Computed values

Formula  Symmetry  Theory  Minimum optical phonon frequency ω_min at the Γ point (imaginary modes negative) [cm⁻¹]
Fe3PtNi2  C2/m  EAM (force field)  113.6
AuAgIn  F-43m  PET-OMat-S (machine-learned potential)  95.81
ordered Cd0.4Zn0.6S0.6Te0.4  R3m  PBEsol  22.62
ScInN2  R-3m  PBEsol  103.6